DFT results

| formula | space group | method | number of electrons in occupied 2p states per O atom | oxygen 2p band centre (filled states only, valence band top at zero) [eV] |
|---|---|---|---|---|
| ScTaVO6 | P42nm | r2SCAN+U | 4.9 | -3.40 |